Compound  Case  Theory  Remark  ΔEB(O 1s, initial state) with respect to the pristine-film O average [eV]  Initial-state contribution to the O 1s binding energy shift, referenced to the same atom with no defect present [eV]
amorphous InGaZnO₄ with a low mass density of 5.53 g cm⁻³  O atom (bonded to 1 In, 1 Ga and 2 Zn; 2.61 Å from the defect) at an O vacancy holding one H (charge -1; as H on metal; the missing O was bonded to 2 In and 1 Ga; nearest metals In at 1.9 Å, Ga at 1.9 Å, In at 2.1 Å, Zn at 3.9 Å and Zn at 3.9 Å)  DFT (r2SCAN)  not checked against measurements; a learned potential made the glass; metals trap two of the electrons, and in HSE06 such forms are almost never as stable as charge +1; without the cell's charged background, about 0.2 eV higher per unit of positive charge; with the core hole its sign may differ  -0.09  -0.41